DFT results

Q: What does MACE-MPA-0 (machine-learned potential) give for ordered NiSn₀.₂₅Si₀.₇₅ [R3]?
A: The GH is 25.34 GPa, the E_VRH is 71.67 GPa, the C11 is 210.6 GPa, the C12 is 112.5 GPa, the C13 is 104.5 GPa and the C33 is 188.3 GPa.

Task: estimate the DFT-PBE result for ordered KCaAs₀.₅Sb₀.₅ [P4mm].
Answer: GH 10.14 GPa, E_VRH 26.02 GPa, C11 41.07 GPa, C12 3.81 GPa and C13 14.36 GPa